First-principles data

formula, system, functional, remark, high-frequency dielectric constant perpendicular to the c axis, optical dielectric constant along the c-axis
wurtzite GaN with Cr on 4.17% of the cation sites, "stress-free, one quasi-random Ga46Cr2N48 cell", r2SCAN+rVV10, "this method missed its lab check; the gap is narrow, which makes responses unsure", 5.74, 5.75